Simulation summary

Compound	Space group	Functional	Result
Ir5GaAl4	P4/mmm	DFT-PBEsol	elastic stiffness c33 350.9 GPa; elastic stiffness c44 117.7 GPa; Voigt-Reuss-Hill Poisson ratio ν_VRH 0.329; polycrystalline longitudinal sound velocity 5.146 km/s; v_t (polycrystal) 2.600 km/s; Θ_D (elastic) 365.1 K
hexagonal LaPdSi	P63/mmc	DFT-PBEsol	elastic stiffness c33 114.8 GPa; elastic stiffness c44 30.17 GPa; free-carrier plasma energy averaged over all directions 4.433 eV; in-plane Drude plasma frequency 5.157 eV; ω_p ∥ c 2.404 eV; ρ × λ (directional average) 12.06 10⁻¹⁶ Ω m²
trigonal Al3PtTi2	P3m1	DFT-PBEsol	elastic stiffness c33 275.6 GPa; elastic stiffness c44 44.01 GPa; Voigt-Reuss-Hill Poisson ratio ν_VRH 0.344; polycrystalline longitudinal sound velocity 5.248 km/s; v_t (polycrystal) 2.559 km/s; Θ_D (elastic) 339.9 K
tetragonal CuHfW	P4/nmm	DFT-r2SCAN	elastic stiffness c33 287.8 GPa; elastic stiffness c44 81.23 GPa; Voigt-Reuss-Hill Poisson ratio ν_VRH 0.297; polycrystalline longitudinal sound velocity 4.542 km/s; v_t (polycrystal) 2.439 km/s; Θ_D (elastic) 320.4 K